compound	symmetry	system	theory	remark	result
orthorhombic Pd6AgZn2	No. 69	(010)-oriented surface, 10.9 Å film	DFT (PBEsol)	-	WF 5.1 eV
TaNb6Mo2	C2/m	(100) surface, 19.5 Å film	HSE06 hybrid DFT	-	DOS within ~0.2 eV of EF 0.852 states/eV per atom
monoclinic Ga6PAs2Sb3	No. 8	-	r²SCAN50	-	calculated widest band gap in the vicinity of the Fermi level 3.067 eV; calculated gap between the highest occupied and lowest unoccupied levels 3.067 eV
Mg4ZrZn5	P4/mmm	-	DFT (PBEsol)	without LO-TO splitting	top zone-centre optical mode 245 cm-1
Ga2BP3	P3m1	(11-20) surface, 7.3 Å film	WC	-	ionization potential 5.4 eV
monoclinic Ca2LaSbO6	No. 14	-	HSE06 hybrid DFT	-	calculated band-gap energy 5.4 eV
trigonal SrFeCr2O8	No. 147	N_O center (1-fold site), 1 in 24	r2SCAN meta-GGA	-	lattice constant a 5.418 angstrom; lattice parameter c 6.759 angstrom; average nearest-neighbor distance at the doped site 1.580 angstrom; lattice volume change on a per-atom basis 0.582 %
orthorhombic ScPdAg	No. 63	-	DFT-LDA	-	DOS within ~0.2 eV of EF 0.495 states/eV per atom
infinite-layer CaCuO2	-	Se_O center, 1 in 16	DFT-LDA	doubtful: it includes the strain energy of another functional's geometry	ΔE_sub 5.0 eV
tetragonal Cs5CuO2Te	No. 123	Zn_Cu center, 1 in 4	r2SCAN meta-GGA	-	ΔE_sub 0.2 eV
orthorhombic MgSnO2	No. 25	two-dimensional crystal, 1 layer	HSE06 hybrid DFT	doubtful	ionization potential 5.0 eV
Cs2NpBr6	Fm-3m	(111) surface, 12.7 Å film	r2SCAN meta-GGA	doubtful	WF 5.3 eV
orthorhombic Mg2PtPd3	No. 65	-	HSE06 hybrid DFT	doubtful: it includes the strain energy of another functional's geometry	heat of formation -0.7 eV/atom
tetragonal Pt2Si (diplatinum silicide)	No. 139	Cd_Si center, 1 in 8	HISS	doubtful: the cell's symmetry or starting geometry may have kept it from a lower structure	DOS within ~0.4 eV of EF 0.247 states/eV per atom
rhombohedral La2FePdO6	No. 148	(11-20)-oriented surface, 5.6 Å film	HSE06 hybrid DFT	not the ground state	highest spin moment of any atom 3.239 Bohr magnetons
NiFe2Se4	-	thin film exposing the (001) face, about 10 Å thick	DFT (PBEsol)	-	net magnetization 0.5 μ_B/atom
tetragonal NbMo8	No. 139	(110)-oriented surface, 20.0 Å film	r2SCAN meta-GGA	-	mean nearest-neighbour (NN) spacing 2.698 angstrom; vertical distance between the film's topmost and bottommost nuclei 17.81 angstrom; shortest interatomic distance 2.661 angstrom
U2PtC2	I4/mmm	(110) surface, 4.9 Å film	DFT (PBEsol)	-	DOS within ~0.2 eV of EF 2.309 states/eV per atom; spin polarisation in the vicinity of the Fermi level 82.48 %; highest spin moment of any atom 1.306 Bohr magnetons
hexagonal La2O3	P-3m1	Cd substituting for La, 1 in 18	DFT-LDA	-	net spin magnetisation per cell 0.999 Bohr magnetons; highest spin moment of any atom 0.150 Bohr magnetons
rhombohedral Y8CTe3S3	No. 166	neutral V_Te center, 30-atom cell, from the pure elements	r2SCAN meta-GGA	-	energy of formation 3.7 eV
triclinic Sn2GeSi11	No. 1	In_Sn center (next to 2 Si and 2 Sn), 1 in 4	GAM	doubtful: it includes the strain energy of another functional's geometry	ΔE_sub 0.0 eV
orthorhombic W3VS6Se2	No. 44	As_S center (next to 3 W), 1 in 12	r²SCAN+D3(BJ)	-	DOS within ~0.4 eV of EF 0.442 states/eV per atom
tetragonal Hf3TaFe4	No. 123	(110)-oriented surface, 4.3 Å film	DFT (PBEsol)	-	surface energy 2.3 J m-2
rhombohedral Cd7Se6Te	No. 160	Ag_Cd center (site 5 of 7), 1 in 21	HSE06 hybrid DFT	-	ΔE_sub 2.2 eV